Computed values

Q: What does r2SCAN meta-GGA give for Mg2Cd2Zn4AsTe7 (P1) (close pair) (remark: doubtful)?
A: The interaction energy of the pair (negative for attraction) is -0.015 eV.

Q: What does DFT (PBEsol) give for La3MnRu5Sb6 (Cmm2) (small pair separation) (remark: doubtful: the cell, or its vacuum, may be too small for this result)?
A: The interaction energy of the pair (negative for attraction) is 0.066 eV.

Task: estimate the sX-LDA result for Ca4O13STa4 (Pmma) (distant dopant pair) (remark: doubtful: it includes the strain energy of another functional's geometry).
Answer: interaction energy of the pair (negative for attraction) 0.437 eV

Task: estimate the PET-MAD-S 1.6 (machine-learned potential) result for Al8Pd7Si (Cmmm) (mid pair).
Answer: interaction energy of the pair (negative for attraction) 0.356 eV